{"formula": "Ta4SiC3", "sg": "P63/mmc", "case": "(10-12) surface", "xc": "DFT (r2SCAN)", "work function [eV]": 3.84}
{"formula": "MnP-type PtGe", "sg": "Pnma", "case": "(001) surface", "xc": "DFT (r2SCAN)", "work function [eV]": 4.76}
{"formula": "HfGaAl₂(1 1 1)", "sg": "No. 123", "xc": "DFT (r2SCAN)", "work function [eV]": 4.35}
{"formula": "NiCuBi₂(01-11)", "sg": "No. 164", "case": "NSP calculation", "xc": "DFT (r2SCAN)", "work function [eV]": 4.26}
{"formula": "cubic perovskite BaNbO₃(1 1 0)", "xc": "r2SCAN+rVV10", "work function [eV]": 3.06}
{"formula": "Zr2As", "sg": "I4/mmm", "case": "(001) surface", "xc": "r2SCAN+rVV10", "work function [eV]": 2.96}
{"formula": "Ni3Ga2Al", "sg": "P-3m1", "case": "(10-10) surface, no spin", "xc": "DFT (r2SCAN)", "work function [eV]": 4.69}
{"formula": "Ba₉Pd₆O₂(3-1-21)", "sg": "No. 148", "xc": "DFT (r2SCAN)", "work function [eV]": 2.34}
{"formula": "Ta₄MnSi₃(1 0 2)", "sg": "No. 140", "xc": "DFT (r2SCAN)", "work function [eV]": 4.24}
{"formula": "Ta₂NiRhBe₂(0 2 3)", "sg": "No. 63", "case": "NSP calculation", "xc": "DFT (r2SCAN)", "work function [eV]": 4.21}
{"formula": "SrSn₂Bi(0001)", "sg": "No. 166", "xc": "DFT (r2SCAN)", "work function [eV]": 3.38}
{"formula": "HfNiGe", "sg": "Pnma", "case": "(013) surface, no spin", "xc": "DFT (r2SCAN)", "work function [eV]": 4.27}
{"formula": "Cu3Au-type PaIr₃(2 1 1)", "xc": "DFT (r2SCAN)", "work function [eV]": 4.08}
{"formula": "VGaAl₂(1 1 4)", "sg": "No. 139", "xc": "r2SCAN+rVV10", "work function [eV]": 4.43}
{"formula": "TiFeOsSi(1 1 0)", "sg": "No. 216", "case": "NSP calculation", "xc": "DFT (r2SCAN)", "work function [eV]": 4.49}
{"formula": "SrPd₂Sn(10-12)", "sg": "No. 194", "xc": "DFT (r2SCAN)", "work function [eV]": 3.49}
{"formula": "CuTiRuO₆(1 0 0)", "sg": "No. 102", "xc": "DFT (r2SCAN)", "work function [eV]": 6.99}
{"formula": "Li₂RuAl(1 1 0)", "sg": "No. 216", "xc": "DFT (r2SCAN)", "work function [eV]": 3.79}
{"formula": "FeAlB", "sg": "Cmcm", "case": "(010) surface", "xc": "DFT (r2SCAN)", "work function [eV]": 4.01}
{"formula": "Sc₆Cu₂O(0 0 1)", "sg": "No. 14", "xc": "r2SCAN+rVV10", "work function [eV]": 3.32}
{"formula": "Ta4NbRe5", "sg": "I4/mmm", "case": "(100) surface", "xc": "DFT (r2SCAN)", "work function [eV]": 4.78}
{"formula": "BaPt2Sn", "sg": "Pmmn", "case": "(001) surface", "xc": "DFT (r2SCAN)", "work function [eV]": 1.76}
{"formula": "CaRhH₃(1 0 0)", "sg": "No. 221", "xc": "DFT (r2SCAN)", "work function [eV]": 1.88}
{"formula": "BaIrIn4", "sg": "Pmma", "case": "(101) surface", "xc": "DFT (r2SCAN)", "work function [eV]": 3.32}